Task: estimate the LDA result for Ta5NbN6 (space group P-62m) (remark: doubtful: it includes the strain energy of another functional's geometry).
Answer: ΔE_mix vs. P63/mmc NbN and P63/mmc TaN -2.877 meV/atom